CaHfBi2 (R3m) by r²SCAN+rVV10 -> quadrupole coupling size (Hf) 627 MHz, highest NQR line (Hf) 134 MHz
K3MnO3Se (R3c) by DFT-r2SCAN -> hole mass (in the ab plane) 36 m_e, hole mass (along c) 28 m_e
Sc2TiCu (P4/mmm) by DFT-r2SCAN -> states at the Fermi level per eV per atom of its element (Sc 3d) 0.93, states at the Fermi level per eV per atom of its element (Ti 3d) 0.98, states at the Fermi level per eV per atom of its element (Cu 3d) 0.16
Ba4LaNb3O12 (Fmm2) by DFT-r2SCAN -> volume 15.2 Å³ per atom
Mn5Ga2B2 (Cmce) by DFT-r2SCAN -> mean Bader basin volume (Mn) 10.8 Å³, mean Bader basin volume (Ga) 16.0 Å³, mean Bader basin volume (B) 8.8 Å³
Pa (Fm-3m) by DFT-r2SCAN -> electrons per atom (filled shells, Pa 6d) 2.7, band centre from the Fermi level (filled shells, Pa 6d) -2.19 eV, electrons per atom (filled shells, Pa 5f) 1.7, band centre from the Fermi level (filled shells, Pa 5f) -1.08 eV
CsIn(SO4)2 (P-3) by DFT-HSE06 -> computed least direct gap 6.41 eV, computed band gap with spin-orbit coupling 6.26 eV
TlGdSe2 (R-3m) by r²SCAN+rVV10 -> elastic constant (C11) 80.4 GPa, elastic constant (C12) 22.9 GPa, elastic constant (C13) 30.5 GPa, elastic constant (C33) 74.8 GPa, elastic constant (C44) 29.7 GPa, elastic constant (C14) 12.1 GPa
Sr4BiAsN (Cmcm) by r²SCAN+rVV10 -> sizes of spin moments (with spin-orbit coupling, N) 0.26 μB, net spin moment (with spin-orbit coupling) 0.25 μB per formula unit
Hf4C2BiS (P-6m2) by DFT-r2SCAN -> volume 16.5 Å³ per atom
Rb3WF7 (P4/mbm) by DFT-HSE06 -> sizes of the largest moments within atomic spheres (W) 0.91 μB
Ba3Pd2Ga9 (Immm) by DFT-r2SCAN -> nearest neighbours (Pd–Ga) 2.53 Å, nearest neighbours (Ga–Ga) 2.67 Å, nearest neighbours (Ba–Ga) 3.37 Å
V6MnGa (Pm-3) by DFT-r2SCAN -> colour CIELAB (L*) 83, colour CIELAB (a*) 0.00, colour CIELAB (b*) 7, colour CIELAB (C*) 7
zircon-type ScVO4 by r²SCAN shifted to the HSE06 gap -> refractive index at long wavelengths 2.16, electronic permittivity 4.65, refractive index at 589 nm 2.22, birefringence at long wavelengths 0.165, birefringence at 589 nm 0.181, Abbe number 25
Sr2PdGe2 (C2/m) by DFT-r2SCAN -> field gradient Vzz (Pd) 13.3 ×10²¹ V/m², field gradient's asymmetry (Pd) 0.20, quadrupole coupling size (Pd) 213 MHz, highest NQR line (Pd) 63.3 MHz
LiO3 (Imm2) by DFT-HSE06 -> computed band gap 3.18 eV
Na2LaNpO6 (P2_1/c) by DFT-r2SCAN -> field gradient Vzz (Na) -0.83 ×10²¹ V/m², field gradient's asymmetry (Na) 0.28, quadrupole coupling size (Na) 2.08 MHz, highest NQR line (Na) 1.05 MHz, field gradient Vzz (La) -8.77 ×10²¹ V/m², field gradient's asymmetry (La) 0.90
Zr4Mn4Si7 (I4/mmm) by DFT-r2SCAN -> electrons per atom (filled shells, Zr 4d) 3.2, band centre from the Fermi level (filled shells, Zr 4d) -2.47 eV, electrons per atom (filled shells, Mn 3d) 6.0, band centre from the Fermi level (filled shells, Mn 3d) -2.25 eV, electrons per atom (filled shells, Si 3p) 2.9, band centre from the Fermi level (filled shells, Si 3p) -3.65 eV
LaCeO2Br2 (P4mm) by r²SCAN+rVV10 -> electron density of states mass 3.4 m_e, effective density of conduction states at 300 K 1.6e+20 per cm³, distance to the next conduction band of its spin 0.04 eV, hole density of states mass 20 m_e, effective density of valence states at 300 K 2.3e+21 per cm³, distance to the next valence band of its spin 2.93 eV
tetragonal CaMnO3 by r²SCAN+U -> largest spin moment within a sphere 2.52 μB, best other order less best altermagnet -1.9 meV per magnetic atom; vs expt.: CaMnO3 (orthorhombic perovskite, Pnma): ordered moment 2.75 μB (for Mn)
SrZnAl (Cmce) by DFT-r2SCAN -> formation energy -0.24 eV per atom
TiNi6Zn3 (P2_1/m) by DFT-r2SCAN -> field gradient Vzz (Ti) 0.88 ×10²¹ V/m², field gradient's asymmetry (Ti) 0.14, quadrupole coupling size (Ti) 5.26 MHz, highest NQR line (Ti) 1.13 MHz
Ag2ThBr8 (C2/m) by r²SCAN+rVV10 -> hole density of states mass 3.7 m_e, effective density of valence states at 300 K 1.8e+20 per cm³, distance to the next valence band 0.00 eV
MoCr2Ga (P4_2/mmc) by DFT-r2SCAN -> field gradient Vzz (Mo) 10.4 ×10²¹ V/m², field gradient's asymmetry (Mo) 0.43, quadrupole coupling size (Mo) 5.51 MHz, highest NQR line (Mo) 1.60 MHz, field gradient Vzz (Cr) 2.92 ×10²¹ V/m², field gradient's asymmetry (Cr) 0.87